DFT results

formula  theory  remark  result
CoAl(110) deposited on B-terminated ZrB2(0001)  r²SCAN+rVV10  -  work of separation 4.74 J/m²; work of adhesion (at most twice the metal's surface energy) 4.74 J/m²; contact angle 39 degrees; spacing 1.84 Å
orthorhombic CaZrO3(100)/cubic SnTe(110)  r²SCAN+rVV10  -  work of separation 0.58 J/m²; shortest distance across 2.18 Å; interface dipole -0.94 eV
rhombohedral Al2O3(0001)/orthorhombic V2MoO8(010)  r²SCAN+rVV10  -  work of separation 1.04 J/m²; shortest distance across 1.82 Å; interface dipole -0.62 eV
Au(111) deposited on TiN(001)  r²SCAN+rVV10  -  work of separation 1.76 J/m²; work of adhesion (at most twice the metal's surface energy) 1.76 J/m²; contact angle 64 degrees; spacing 2.63 Å
hexagonal Zr(0001)/cubic FeS2(100)  r²SCAN+rVV10  this method failed a lab check: work of separation  work of separation 3.45 J/m²
rhombohedral Ti2O3(01-12)/tetragonal IrO2(100)  r²SCAN+rVV10  -  work of separation 3.07 J/m²; shortest distance across 1.81 Å; contact potential -3.23 eV
orthorhombic ZnGeN2(010)/orthorhombic SnWO4(010)  r²SCAN+rVV10  -  work of separation 1.14 J/m²; shortest distance across 2.13 Å; interface dipole 0.85 eV
Cmc21 MoP2(021) on P63/mcm Hf5Al3N(10-11)  r²SCAN+rVV10  -  work of separation 3.63 J/m²; shortest distance across 2.24 Å; contact potential 0.92 eV